| formula | space group | system | theory | result |
|---|---|---|---|---|
| rhombohedral LiZnP (lithium zinc phosphide) | R3m, no. 160 | - | DFT-r2SCAN | density 3.81 g/cm³; energy above competing phases 84 meV/atom; cohesive energy 2.72 eV/atom |
| trigonal MgAlPTe | P3m1, no. 156 | - | DFT-r2SCAN | density 3.35 g/cm³; energy above competing phases 189 meV/atom; cohesive energy 3.45 eV/atom |
| rhombohedral RbCd(NO2)3 | R3, no. 146 | - | DFT-r2SCAN | density 3.62 g/cm³; energy above competing phases 98 meV/atom; cohesive energy 3.73 eV/atom |
| orthorhombic ordered AuI0.75Cl0.25 | Imm2, no. 44 | - | rev-vdW-DF2 | density 7.70 g/cm³; energy above competing phases 46 meV/atom |
| orthorhombic Cs2ThCl6 | Cmcm, no. 63 | - | r²SCAN+rVV10 | density 4.25 g/cm³; cohesive energy 4.33 eV/atom |
| rhombohedral Zn3MnO4 | R3m, no. 160 | - | r²SCAN+U+rVV10 | density 5.44 g/cm³; energy above competing phases 23 meV/atom |
| PdHfS3 | C2/m | - | DFT-r2SCAN | density 5.93 g/cm³; energy above competing phases 145 meV/atom; cohesive energy 4.99 eV/atom; states at Fermi level 0.20 per eV per atom |
| K2NaOsO6 | Imm2 | - | DFT-r2SCAN | density 4.45 g/cm³; energy above competing phases 42 meV/atom; cohesive energy 4.21 eV/atom |
| CaNi4Si2 | P42/mnm | - | DFT-r2SCAN | density 5.95 g/cm³; energy above competing phases 26 meV/atom; cohesive energy 4.80 eV/atom; states at Fermi level 0.51 per eV per atom |
| monoclinic CdVF4 | P2/c, no. 13 | - | r²SCAN+U | density 4.87 g/cm³; energy above competing phases 38 meV/atom |
| trigonal Mn7Ge2 | P-3m1, no. 164 | - | DFT-PBE | density 8.37 g/cm³; energy above competing phases 27 meV/atom; cohesive energy 3.92 eV/atom; states at Fermi level 0.58 per eV per atom |
| hexagonal RbBaAlF6 | P63mc, no. 186 | - | DFT-r2SCAN | density 4.57 g/cm³; energy above competing phases -4 meV/atom; cohesive energy 5.15 eV/atom |
| rhombohedral CaHf2O2 | R-3m, no. 166 | - | DFT-r2SCAN | density 9.83 g/cm³; energy above competing phases 88 meV/atom; cohesive energy 6.49 eV/atom; states at Fermi level 0.17 per eV per atom |
| monoclinic NpOsPt | Cm, no. 8 | - | DFT-PBE | density 18.71 g/cm³; energy above competing phases 60 meV/atom; cohesive energy 6.63 eV/atom; states at Fermi level 2.32 per eV per atom |
| Ag3CoF6 | P21/c | - | r²SCAN+U | density 6.03 g/cm³; energy above competing phases -5 meV/atom |
| rhombohedral ordered NiSe1.5S0.5 | R-3, no. 148 | spin-unpolarized | r²SCAN+rVV10 | density 6.47 g/cm³; cohesive energy 3.77 eV/atom; states at Fermi level 0.668 per eV per atom |